Calculated properties

LAK on r²SCAN geometries gives an O atom (bonded to 1 Ga and 3 Zn at 1.88 to 2.04 Å) in In-Ga-Zn oxide (amorphous, 1:3:6 metal atomic ratio) (defect-free, quenched sample 7) (remark: such values missed their lab check; a learned potential made the glass) a quadrupole coupling C_Q of ¹⁷O of 2.36 MHz.
LAK on r²SCAN geometries predicts that an O atom (bonded to 1 In and 3 Zn at 1.93 to 2.12 Å) in In-Ga-Zn oxide (amorphous, 1:1:4 metal atomic ratio) (defect-free, quenched sample 5) (remark: such values missed their lab check; a learned potential made the glass) has a quadrupole coupling C_Q of ¹⁷O of 3.25 MHz.
LAK on r²SCAN geometries gives an O atom (bonded to 4 Zn; 2.69 Å from the defect) at an O vacancy holding one H (charge +1; as H on metal; the missing O was bonded to 5 Zn; nearest metals Zn at 2.1 Å, Zn at 2.1 Å, Zn at 2.4 Å, Zn at 2.4 Å and Zn at 2.8 Å) in amorphous Ga-Zn oxide (Ga:Zn = 1:5) (remark: such values missed their lab check; a learned potential made the glass) a quadrupole coupling C_Q of ¹⁷O of -3.00 MHz.
HSE06 on r²SCAN geometries predicts that an O atom (bonded to 3 In and 1 Zn; 2.94 Å from the defect) at interstitial H (charge +1; as a hydroxyl; nearest metals In at 2.6 Å, In at 2.8 Å, In at 2.9 Å, In at 2.9 Å and In at 3.1 Å) in a-In-Zn-O (cation ratio In:Zn = 5:1) (remark: such values missed their lab check; a learned potential made the glass) has a quadrupole coupling C_Q of ¹⁷O of 3.12 MHz.